Simulation summary

With HSE06 hybrid DFT, we obtain for SrHgPb(11-20) surface (No. 186) (10.0 Å thick) an ionization energy of 3.4 eV. With r2SCAN meta-GGA, we obtain for TiMnO₄ (No. 13) (remark: not the ground state) a formation enthalpy of -2.6 eV per atom. Calculations on Hf₃ZrC₂N₂(11-20) surface (No. 160) (4.8 Å thick) with r2SCAN+SOC yield a mean density of states in a window of roughly ±0.2 eV centred on E_F of 0.315 states/eV per atom. With DFT (PBEsol), we obtain for a slab model of the (100) surface of CaPdNiP₂ (t ≈ 8 Å, outermost Ca atoms replaced with Ba) an average nearest-neighbor distance ⟨d_NN⟩ of 2.413 Å, a separation of the outermost nuclei along the surface normal of 6.783 Å and a substituent–host nearest-neighbor distance in the film of 3.247 Å. With PET-OMAD-S (machine-learned potential), we obtain for Hf₂W₂C₃ (No. 2) a volume of 13 Å³/atom. Calculations on SrZnC₂O₆ (No. 148) with r2SCAN+D3(BJ)-ATM yield a theoretical maximum gap around the Fermi energy of 4.739 eV and a theoretical E_LUMO − E_HOMO of 4.739 eV. With DFT (PBEsol), we obtain for ordered Ga₀.₄Al₀.₆As(010) surface (No. 8) (4.0 Å thick) a specific surface energy of 0.6 J m-2. With GFN1-xTB (tight binding), we obtain for In₅As₂P₂Sb (No. 1) a bulk modulus of 56 GPa.